At the DFT-r2SCAN level, ordered PdGe0.5Si0.5 (1 1 0) (No. 99) (19.3 Å film) shows a N(E) within ~0.2 eV of EF of 0.232 states/eV per atom. According to HISS, ScPd2AgGa2 (No. 164) has a N(E) within ~0.2 eV of EF of 0.311 states/eV per atom. According to DFT-PBEsol, Ti2VSi2Ge (0 1 0) (No. 65) (10.7 Å film) has a N(E) within ~0.2 eV of EF of 0.637 states/eV per atom. According to DFT-r2SCAN, V2AlC (No. 160) has a N(E) within ~0.2 eV of EF of 0.528 states/eV per atom and a mean magnitude of the group velocity on the Fermi surface of 3.327 10⁵ m/s. According to DFT-r2SCAN, NbRh5In4 (No. 123) has a N(E) within ~0.2 eV of EF of 0.538 states/eV per atom. At the optB88-vdW level, the (100) surface of IrAgGe2 (Pmn21) (7.4 Å film) shows a N(E) within ~0.2 eV of EF of 0.372 states/eV per atom. According to BLYP, Zn2Ga2Al3 (No. 12) has a N(E) within ~0.2 eV of EF of 0.368 states/eV per atom. At the DFT-PBEsol level, Mn3Ru2CoAs3 (0 1 0) (No. 38) (11.0 Å film) shows a N(E) within ~0.2 eV of EF of 0.743 states/eV per atom, a spin polarisation near the Fermi level of -22.91 % and a largest local magnetic moment (spin contribution) of 3.590 μ_B. According to DFT-r2SCAN, the (010) surface of Ru3Pt2Ni (Cm) (8.1 Å film) has a N(E) within ~0.2 eV of EF of 1.096 states/eV per atom, a spin polarisation near the Fermi level of -5.59 % and a largest local magnetic moment (spin contribution) of 1.615 μ_B. At the v2-sregTM level, a film with its surfaces parallel to the (101) planes of Ta2Al (about 10 Å thick, with Co for the outermost Al) shows a N(E) within ~0.2 eV of EF of 0.948 states/eV per atom. At the HSE12s level, a film with its surfaces parallel to the (001) planes of Mg5TiIr6 (about 13 Å thick ({110} on the underlying cubic axes)) shows a N(E) within ~0.2 eV of EF of 0.305 states/eV per atom. At the DFT-HSE06 level, Hf5Ru4Co (No. 123) shows a N(E) within ~0.2 eV of EF of 0.242 states/eV per atom. At the DFT-PBEsol level, the (110) surface of SrNi2In2 (C2/m) (11.4 Å film) shows a N(E) within ~0.2 eV of EF of 0.707 states/eV per atom. According to BLYP, ZrMoSi (1 0 0) (No. 62) (6.9 Å film) has a N(E) within ~0.2 eV of EF of 0.747 states/eV per atom. According to r2SCAN+SOC, Ba5Ga (P4/mmm) has a N(E) within ~0.2 eV of EF of 1.406 states/eV per atom. According to HISS+SOC, the (110) surface of Ti2NbZn3 (P4/mmm) (6.0 Å film) has a N(E) within ~0.2 eV of EF of 0.544 states/eV per atom.